Relaxed structures from a DFT study of ZrCp(NMe2)3 adsorbed on bare W(110)

They can include metastable forms and reference structures, such as a clean host or a free molecule. Learned potentials proposed many of the starting structures, and made any amorphous part.

A slab (C11H23N3W64Zr), relaxed in r2SCAN+rVV10 with the first 32 atoms held:
102
Lattice="10.9511 0 0 -3.6504 10.3248 0 0 0 31" pbc="T T F"
W 0.913 1.291 5
W 3.65 1.291 5
W 6.388 1.291 5
W 9.126 1.291 5
W 0 3.872 5
W 2.738 3.872 5
W 5.476 3.872 5
W 8.213 3.872 5
W -0.913 6.453 5
W 1.825 6.453 5
W 4.563 6.453 5
W 7.301 6.453 5
W -1.825 9.034 5
W 0.913 9.034 5
W 3.65 9.034 5
W 6.388 9.034 5
W 0 0 7.235
W 2.738 0 7.235
W 5.476 0 7.235
W 8.213 0 7.235
W -0.913 2.581 7.235
W 1.825 2.581 7.235
W 4.563 2.581 7.235
W 7.301 2.581 7.235
W -1.825 5.162 7.235
W 0.913 5.162 7.235
W 3.65 5.162 7.235
W 6.388 5.162 7.235
W -2.738 7.744 7.235
W 0 7.744 7.235
W 2.738 7.744 7.235
W 5.476 7.744 7.235
W 2.726 3.854 9.444
W 0.911 1.297 9.473
W 3.659 1.286 9.476
W 6.389 1.284 9.477
W 9.133 1.281 9.469
W -0.023 3.89 9.476
W 5.46 3.866 9.479
W 8.199 3.88 9.479
W 7.307 6.443 9.516
W -0.927 6.465 9.48
W 1.836 6.451 9.467
W 4.591 6.459 9.475
W -1.825 9.038 9.472
W 0.922 9.033 9.46
W 3.672 9.023 9.486
W 6.411 9.03 9.484
W 2.773 0.029 11.594
W 5.502 0.002 11.644
W 10.936 0.021 11.646
W 7.302 2.542 11.612
W 10.027 2.546 11.613
W 1.809 2.569 11.596
W 3.587 5.126 11.632
W 0.922 5.165 11.613
W 0.059 7.762 11.6
W 2.726 7.776 11.65
W 4.565 10.29 11.633
W 4.563 2.576 11.669
W -2.677 7.804 11.735
W 6.438 5.073 11.757
W -1.813 5.154 11.794
W 5.494 7.699 11.782
C 3.806 6.694 13.493
C 4.543 4.482 13.607
C 3.337 5.307 13.741
H 0.41 0.134 13.819
C 5.733 5.34 13.936
C 5.266 6.815 13.885
H 3.126 7.495 13.857
H 4.547 3.456 14.002
N -1.578 4.86 13.992
N -2.652 8.416 14.03
H 9.689 2.759 14.136
H -0.958 9.702 14.103
H 0.123 6.114 14.195
H -0.579 7.985 14.236
H 6.379 9.297 14.214
H 7.99 3.262 14.272
Zr 7.746 6.346 14.25
H 0.423 4.383 14.428
H 2.498 5.073 14.385
C 7.427 9.526 14.387
C 9.014 3.544 14.537
C -1.312 8.743 14.524
C -0.294 5.198 14.619
H 5.4 7.386 14.817
H 6.12 5.011 14.925
H -3.384 9.833 15.433
H 9.132 3.528 15.628
H -1.3 8.845 15.618
H -0.403 5.317 15.706
N 7.75 6.294 16.378
H 7.251 4.238 16.516
H -2.86 8.336 16.772
C 7.436 5.107 17.151
C 7.929 7.398 17.298
H 8.253 4.837 17.84
H 6.536 5.258 17.769
H 7.043 7.53 17.94
H -2.165 7.237 17.972

A slab (C11H23N3W64Zr), relaxed in r2SCAN+rVV10 with the first 32 atoms held:
102
Lattice="10.9511 0 0 -3.6504 10.3248 0 0 0 31" pbc="T T F"
W 0.913 1.291 5
W 3.65 1.291 5
W 6.388 1.291 5
W 9.126 1.291 5
W 0 3.872 5
W 2.738 3.872 5
W 5.476 3.872 5
W 8.213 3.872 5
W -0.913 6.453 5
W 1.825 6.453 5
W 4.563 6.453 5
W 7.301 6.453 5
W -1.825 9.034 5
W 0.913 9.034 5
W 3.65 9.034 5
W 6.388 9.034 5
W 0 0 7.235
W 2.738 0 7.235
W 5.476 0 7.235
W 8.213 0 7.235
W -0.913 2.581 7.235
W 1.825 2.581 7.235
W 4.563 2.581 7.235
W 7.301 2.581 7.235
W -1.825 5.162 7.235
W 0.913 5.162 7.235
W 3.65 5.162 7.235
W 6.388 5.162 7.235
W -2.738 7.744 7.235
W 0 7.744 7.235
W 2.738 7.744 7.235
W 5.476 7.744 7.235
W 0.911 1.289 9.472
W 3.656 1.289 9.47
W 6.407 1.278 9.479
W 9.143 1.276 9.491
W -0.001 3.876 9.469
W 2.736 3.873 9.476
W 5.479 3.868 9.471
W 8.212 3.876 9.462
W -0.915 6.454 9.463
W 1.822 6.452 9.469
W 4.564 6.455 9.473
W 7.284 6.47 9.485
W -1.847 9.044 9.483
W 0.907 9.034 9.46
W 3.67 9.024 9.491
W 6.365 9.051 9.497
W -0.902 2.616 11.598
W 1.834 2.584 11.614
W 4.56 2.586 11.628
W 7.298 2.611 11.619
W -1.81 5.179 11.623
W 0.904 5.167 11.637
W 3.653 5.154 11.617
W 6.398 5.154 11.616
W -0.012 7.72 11.618
W 2.71 7.72 11.594
W 8.21 7.744 11.603
W -0.902 10.316 11.614
W 1.798 10.319 11.618
W -0.004 0.033 11.827
W 5.448 7.735 11.831
W 4.581 10.316 11.801
H 5.519 0.402 13.704
H 6.93 2.388 13.771
N 7.652 0.379 13.947
H -1.083 10.116 13.905
N 0.457 0.113 14.048
H 6.553 5.427 13.978
H 1.506 1.957 14.094
H 4.132 5.681 14.067
N 5.512 7.292 14.066
H 8.672 2.222 14.221
H -2.038 8.658 14.243
H 2.597 9.122 14.159
H -0.24 2.111 14.327
H 7.579 6.83 14.311
C 2.68 10.197 14.296
C 7.687 1.781 14.35
H 3.395 7.263 14.355
C -1.98 9.727 14.449
C 6.593 6.408 14.508
Zr 5.785 9.469 14.488
C 0.621 1.482 14.558
C 4.28 6.66 14.559
H 6.039 0.124 15.324
H 7.363 1.922 15.391
H -1.743 9.886 15.509
H 0.788 1.486 15.643
H 6.496 6.165 15.575
H 4.345 6.464 15.636
H 9.678 1.531 16.725
H 7.317 0.281 16.79
C 9.527 0.463 16.763
C 4.632 10.129 16.789
H 4.094 7.99 16.941
C 6.261 8.54 16.923
C 4.859 8.745 16.869
C 6.882 9.8 16.871
H -3.011 9.981 16.943
H 6.768 7.596 17.044

A slab (C11H23N3W64Zr), relaxed in rev-vdW-DF2 with the first 32 atoms held:
102
Lattice="10.9873 0 0 -3.6624 10.3589 0 0 0 31.1023" pbc="T T F"
W 0.916 1.295 5.016
W 3.662 1.295 5.016
W 6.409 1.295 5.016
W 9.156 1.295 5.016
W 0 3.885 5.016
W 2.747 3.885 5.016
W 5.494 3.885 5.016
W 8.24 3.885 5.016
W -0.916 6.474 5.016
W 1.831 6.474 5.016
W 4.578 6.474 5.016
W 7.325 6.474 5.016
W -1.831 9.064 5.016
W 0.916 9.064 5.016
W 3.662 9.064 5.016
W 6.409 9.064 5.016
W 0 0 7.259
W 2.747 0 7.259
W 5.494 0 7.259
W 8.24 0 7.259
W -0.916 2.59 7.259
W 1.831 2.59 7.259
W 4.578 2.59 7.259
W 7.325 2.59 7.259
W -1.831 5.179 7.259
W 0.916 5.179 7.259
W 3.662 5.179 7.259
W 6.409 5.179 7.259
W -2.747 7.77 7.259
W 0 7.77 7.259
W 2.747 7.77 7.259
W 5.494 7.77 7.259
W 0.914 1.302 9.5
W 3.672 1.29 9.504
W 6.41 1.29 9.506
W 9.161 1.286 9.496
W -0.026 3.905 9.505
W 2.735 3.866 9.472
W 5.478 3.881 9.507
W 8.226 3.894 9.508
W -0.933 6.487 9.511
W 1.844 6.472 9.495
W 4.606 6.48 9.502
W 7.334 6.465 9.544
W -1.83 9.068 9.5
W 0.926 9.062 9.489
W 3.684 9.054 9.514
W 6.432 9.059 9.511
W 2.784 0.03 11.63
W 1.814 2.577 11.633
W 10.059 2.558 11.645
W 0.922 5.179 11.641
W 0.06 7.786 11.636
W 5.519 0.001 11.681
W 10.972 0.027 11.669
W 4.576 2.583 11.701
W 7.325 2.55 11.65
W 3.602 5.138 11.667
W 2.732 7.798 11.681
W 4.581 10.325 11.666
W 6.466 5.095 11.78
W -1.824 5.173 11.842
W 5.516 7.722 11.809
W -2.686 7.834 11.775
C 3.79 6.72 13.54
C 4.512 4.5 13.676
C 3.314 5.335 13.796
H 0.363 0.14 13.878
C 5.254 6.838 13.918
H 3.112 7.536 13.901
N -1.613 4.881 14.042
C 5.718 5.356 13.96
H 4.515 3.47 14.079
N -2.678 8.452 14.069
H -1.004 9.779 14.133
H 9.721 2.777 14.189
H 6.363 9.306 14.245
H 8 3.259 14.293
H 0.062 6.18 14.276
Zr 7.734 6.372 14.281
H -0.587 8.056 14.271
H 2.443 5.102 14.409
C 7.414 9.549 14.435
H 0.404 4.444 14.503
C 9.022 3.557 14.583
C -1.34 8.805 14.561
C -0.341 5.245 14.691
H 6.132 5.026 14.948
H 5.395 7.41 14.86
H -3.45 9.842 15.498
H 9.118 3.541 15.685
H -1.326 8.914 15.663
H -0.47 5.353 15.786
N 7.729 6.304 16.418
H 7.19 4.246 16.544
H -2.845 8.342 16.827
C 7.382 5.118 17.186
C 7.937 7.4 17.347
H 6.47 5.286 17.797
H 8.191 4.832 17.892
H -2.201 7.202 18.036
H 7.043 7.563 17.985

A slab (C11H23N3W64Zr), relaxed in vdW-DF2 with the first 32 atoms held:
102
Lattice="11.2424 0 0 -3.7475 10.5994 0 0 0 31.8246" pbc="T T F"
W 0.937 1.325 5.133
W 3.747 1.325 5.133
W 6.558 1.325 5.133
W 9.369 1.325 5.133
W 0 3.975 5.133
W 2.811 3.975 5.133
W 5.622 3.975 5.133
W 8.431 3.975 5.133
W -0.937 6.625 5.133
W 1.873 6.625 5.133
W 4.684 6.625 5.133
W 7.495 6.625 5.133
W -1.874 9.274 5.133
W 0.937 9.274 5.133
W 3.747 9.274 5.133
W 6.558 9.274 5.133
W 0 0 7.427
W 2.811 0 7.427
W 5.622 0 7.427
W 8.431 0 7.427
W -0.937 2.65 7.427
W 1.873 2.65 7.427
W 4.684 2.65 7.427
W 7.495 2.65 7.427
W -1.874 5.299 7.427
W 0.937 5.299 7.427
W 3.747 5.299 7.427
W 6.558 5.299 7.427
W -2.811 7.95 7.427
W 0 7.95 7.427
W 2.811 7.95 7.427
W 5.622 7.95 7.427
W 0.937 1.331 9.713
W 3.753 1.316 9.723
W 6.559 1.324 9.716
W 9.368 1.327 9.716
W -0.032 3.995 9.732
W 2.795 3.955 9.684
W 5.606 3.978 9.724
W 8.405 3.997 9.742
W -0.969 6.64 9.736
W 1.878 6.613 9.712
W 4.694 6.626 9.744
W -1.867 9.274 9.722
W 0.963 9.261 9.72
W 3.77 9.261 9.741
W 6.587 9.27 9.73
W 7.493 6.627 9.798
W 0.006 0.039 11.91
W 2.837 0.029 11.902
W 8.444 0.021 11.919
W 1.867 2.64 11.91
W 4.683 2.623 11.927
W 7.463 2.642 11.925
W 10.299 2.623 11.91
W 3.714 5.228 11.949
W 0.927 5.291 11.879
W 0.059 7.961 11.897
W 1.909 10.595 11.94
W 2.844 7.936 12.025
W 6.579 5.259 12.092
W -2.737 8.032 12.087
W 5.652 7.989 12.111
W 9.352 5.284 12.152
C 3.262 6.376 14.148
C 3.978 7.66 14.135
C 4.225 5.277 14.164
C 5.614 5.843 14.332
C 5.449 7.385 14.304
N -1.683 4.958 14.458
H 2.277 6.279 14.574
H -0.533 7.993 14.627
N -2.612 8.515 14.557
H 9.779 2.833 14.7
H 8.106 3.399 14.739
H 3.974 4.359 14.682
H 0.054 6.176 14.714
Zr 7.885 6.446 14.684
H 3.567 8.52 14.652
H -0.851 9.721 14.716
H 6.819 9.657 14.709
H 0.806 0.019 14.759
C 9.125 3.649 15.043
H 0.326 4.452 14.977
C -1.215 8.736 15.036
C -0.386 5.274 15.13
H 5.871 7.942 15.145
C -3.403 9.674 15.079
H 5.993 5.45 15.301
H 9.179 3.685 16.137
H -1.152 8.7 16.131
H -0.532 5.411 16.211
H -3.421 9.674 16.178
H 6.878 4.309 16.82
N 7.801 6.238 16.845
H -2.562 8.085 17.419
C 7.207 5.073 17.529
C 8.259 7.189 17.868
H 6.332 5.368 18.13
H 7.925 4.597 18.215
H -2.212 6.744 18.518
H 7.43 7.503 18.523
